DFT results

| compound | symmetry | functional | theoretical energy band gap [eV] |
|---|---|---|---|
| triclinic In₃AlGa₂P₅As | No. 1 | SCAN | 1.0 |